N vacancy near the Si3N4/GaN interface, polar faces of GaN, 0.8-Å depth in GaN relative to interface 2, (000-1) (N-polar) GaN face adjoining Si3N4, bonded to 3 Ga plus 1 Si atoms / HSE (remark: one site in one model; one charge is only metastable; not converged with the cell's size; this method missed its lab check; includes rebonding) / ε_vert(-2→-3) − E_VBM(GaN): 4.03 eV / lattice relaxation energy following the vertical -2 → -3 transition: 0.70 eV / ε_vert(-3→-2) − E_VBM(GaN): 2.58 eV / lattice relaxation energy following the vertical -3 → -2 transition: 0.75 eV / configuration coordinate displacement ΔQ for the -2/-3 transition: 3.9 amu^½ Å
a Ga vacancy near the interface of Al2SiO5 on GaN(0001), 4.1 Å into the GaN from interface 2, the N face, (000-1), of GaN against Al2SiO5, at a site bonded to 4 N / HSE (remark: one site in one model; the defect moves or rebonds away from this site; not converged with the cell's size; this method missed its lab check; includes rebonding) / ε_vert(+3→+2) − E_VBM(GaN): 2.36 eV / lattice relaxation energy following the vertical +3 → +2 transition: 1.32 eV / ε_vert(+2→+3) − E_VBM(GaN): 0.03 eV / lattice relaxation energy following the vertical +2 → +3 transition: 1.01 eV / configuration coordinate displacement ΔQ for the +3/+2 transition: 6.3 amu^½ Å